Calculated properties

- ZnC6H2O4N2·2H2O in P-1, missing hydrogen atom, 2i Wyckoff site with reduced coordinates (0.2, 0.75, 0.64): r2SCAN+rVV10 with HSE06 band edges (remark: further charges may be stable) (+/0) CTL above the VBM 0.82 eV, (+/0) CTL below the CBM 2.78 eV, (0/−) CTL above the VBM 3.55 eV, (0/−) CTL below the CBM 0.05 eV
- barite (BaO4S), nitrogen-on-oxygen substitution, 4c lattice site at (0.41, 0.25, 0.89) in reduced coordinates: HSE06 (3+/2+) CTL above the VBM 0.32 eV, (3+/2+) CTL below the CBM 7.80 eV, (2+/+) CTL above the VBM 1.10 eV, (2+/+) CTL below the CBM 7.02 eV, (+/0) CTL above the VBM 1.95 eV, (+/0) CTL below the CBM 6.17 eV